Simulation summary

Calculations on WGeSi (Cmcm) (+1% biaxial strain in the (010) plane) with PBEsol yield an E_strain of 4.141 meV/atom and a half-trace of the in-plane stress tensor (compression negative) of 4.670 GPa. Calculations on HfTiS₄ (P4̄m2, tetragonal) with PBE (remark: without LO-TO splitting) yield a maximum zone-center phonon frequency (no LO-TO splitting) of 375 cm^-1. Calculations on InGa₃N₃As (P3m1, trigonal) (uniaxially strained by -1.2% along [0001]) with GFN1-xTB (tight binding) yield a volume of 16.2 Å^3/atom. With PET-OMat-S (machine-learned potential), we obtain for Ga₄PAs₂Sb (Amm2, orthorhombic) (remark: without LO-TO splitting) a maximum zone-center phonon frequency (no LO-TO splitting) of 315 cm^-1. Calculations on ZrW2TiSi4 (Pmm2) (+1% biaxial strain in the (100) plane) with PBE yield a DOS within ~0.2 eV of EF of 0.421 states/eV per atom, an E_strain of 2.938 meV/atom and a half-trace of the in-plane stress tensor (compression negative) of 2.806 GPa. With PET-OMat-S (machine-learned potential), we obtain for Ba₂PbP₂ (Cmc2₁, orthorhombic) an E_f of -0.76 eV per atom. With PBEsol, we obtain for InGa₂Al₃As₆ (Cm, monoclinic) a volume of 23.8 Å^3/atom. Calculations on Cd₅Hg₃Te₈ (Pm, monoclinic) (+3% biaxial strain parallel to (010), zero out-of-plane strain) with PET-OMAD-S (machine-learned potential) yield an E_strain of 16.37 meV/atom and a half-trace of the in-plane stress tensor (compression negative) of 2.380 GPa.